At the DFT-r2SCAN level, ordered IrSn0.5Ge0.5 [Pmmn] shows a density of 13.64 g/cm³, an energy above competing phases of 7 meV/atom, a cohesive energy of 5.66 eV/atom and a states at Fermi level of 0.28 per eV per atom.

At the DFT-r2SCAN level, Hf2MnN5Ta [P-1] shows a calculated band gap of 0.96 eV.

According to r²SCAN+rVV10, Fe2S3 [R-3c] has a largest atomic moment of 3.39 μB, a magnetisation of 0.00 T and a lead of parallel spins over the best other order of -174.3 meV per magnetic atom.

At the DFT-r2SCAN level, CrSi3Ta4 [I4/mcm] shows a bulk modulus of 216 GPa.

At the DFT-r2SCAN level, Sn2Sr [P-3m1] shows a shear modulus of 21 GPa and a Young's modulus of 54 GPa.

According to r²SCAN+rVV10, Zr3MoN5 [P-1] has a magnetic moment of 0.00 μB per atom.

According to DFT-r2SCAN, a C3Hf2Ti2(201) slab [C2/m] has a surface energy of 2.34 J/m².

According to DFT-r2SCAN, Cr2Cu5Ga3 [P4/nmm] has a formation energy of -0.07 eV per atom.

Measurements on Sb2SnZn (sphalerite, F-43m) find a density of 5.67 g/cm³. At the r²SCAN+rVV10 level, Sb2SnZn [R3m] shows a density of 5.73 g/cm³, an energy above competing phases of 30 meV/atom, a cohesive energy of 2.74 eV/atom and a states at Fermi level of 0.08 per eV per atom.

According to DFT-r2SCAN, VOsSi [Pnma] has a formation energy of -0.47 eV per atom.

According to r²SCAN+U, AsMoO4 [P2_1/c] has a formation energy of -1.67 eV per atom.

At the DFT-r2SCAN level, LiS4ScZn2 [P3m1] shows a magnetic moment of 0.00 μB per atom.

At the r²SCAN+rVV10 level, NbRuS4 [R-3m] shows a formation energy of -0.74 eV per atom.

At the r²SCAN+rVV10 level, GaLaMg2MnP4 [P2_1/c] shows a formation energy of -0.81 eV per atom.

At the r²SCAN+rVV10 level, Na2BeS2 [Ibam] shows a density of 2.19 g/cm³, an energy above competing phases of -24 meV/atom and a cohesive energy of 3.75 eV/atom.

At the DFT-r2SCAN level, Fe6MoTi2 [P3m1] shows a magnetic moment of 1.38 μB per atom.

According to DFT-r2SCAN, CuPt2ScO6 [P-1] (remark: the magnetic order is undecided) has a magnetic moment of 0.00 μB per atom.

At the DFT-r2SCAN level, AgP2 [P2_1/c] shows a shear modulus of 29 GPa and a Young's modulus of 78 GPa.

According to r²SCAN with independent particles and G0W0's gap, where absorption reaches 1 per μm, ordered Ga0.75Al0.25N [Pmn2_1] (gap: G0W0, wavelength: 589, thickness: 500) has a photon energy at which absorption reaches 1 per μm of 4.20 eV.

At the DFT-r2SCAN level, Fe2Rh3Si [P2/m] shows a magnetic moment of 1.22 μB per atom.

At the DFT-r2SCAN level, Nb4Ni5Si3 [P2_1/m] shows a density of 8.02 g/cm³, a cohesive energy of 5.89 eV/atom and a states at Fermi level of 0.729 per eV per atom.

At the DFT-HSE06 level, SrV3NSe4 [Pmmn] shows a volume of 20.3 Å³ per atom.

According to DFT-r2SCAN, B6Be2Nb3Ti [P6/mmm] (plane: (0 0 1), along: 1 0 0) has an ideal shear strength of the (001) planes along a of 43.8 GPa and a shear strain at the peak stress of 30 %.

At the DFT-r2SCAN level, BeSi2Y2 [Pmm2] shows a density of 4.19 g/cm³, an energy above competing phases of 16 meV/atom, a cohesive energy of 5.05 eV/atom and a states at Fermi level of 0.39 per eV per atom.